DFT results

orthorhombic Y2ZrO5 (Cmcm, orthorhombic), temperature: 300 / DFT (r2SCAN) / lattice thermal conductivity along [001] at room temperature obtained by solving the BTE with r2SCAN force constants: 13.51 W/(m K)
tetragonal CsMgP (P4/nmm, tetragonal), temperature: 300 / r²SCAN+rVV10 / lattice thermal conductivity along [001] at room temperature obtained by solving the BTE with r2SCAN force constants: 1.51 W/(m K)